At the HSE06 on r2SCAN geometries level, an O atom (bonded to 1 In and 2 Ga; 2.99 Å from the defect) at an O vacancy (charge 0; the missing O was bonded to 1 In and 2 Ga; nearest metals Ga at 1.6 Å, In at 1.7 Å, Ga at 2.5 Å, Zn at 3.0 Å and Ga at 3.5 Å) in low-density a-InGaZnO₄ model with ρ = 5.53 g·cm⁻³ (remark: such values missed their lab check; a learned potential made the glass) shows a nuclear quadrupole coupling constant C_Q of ¹⁷O of 3.85 MHz.
At the DFT-r2SCAN level, an O atom (bonded to 1 In and 3 Zn; 3.79 Å from the defect) at interstitial H (charge -1; as H on metal; nearest metals Ga at 1.5 Å, Ga at 2.3 Å, Zn at 2.5 Å, Zn at 3.0 Å and Ga at 3.1 Å) in amorphous In-Ga-Zn oxide (In:Ga:Zn = 1:1:4) (remark: such values missed their lab check; a learned potential made the glass; usually not the lowest form at this charge) shows a nuclear quadrupole coupling constant C_Q of ¹⁷O of 1.76 MHz and an asymmetry ηQ of the quadrupole coupling tensor of 0.58.